Computed values

compound	system	functional	¹⁷O A_iso [MHz]	A_dip(¹⁷O) (A∥ = A_iso + 2A_dip) [MHz]	nuclear quadrupole coupling constant of ¹⁷O [MHz]	spin density integrated over the atom's Voronoi cell [electrons]
α-quartz SiO₂	carbon-for-oxygen substitution complexed with a tin-for-silicon substitution (CO–SnSi), charge -1, spin 1/2, about C1 symmetry, nucleus: O with 2 Si at 1.59 to 1.62 Å, 2.76 Å from the atom with the most spin	PBEsol on HSE06 geometries	-4.67	-1.52	-4.80	0.009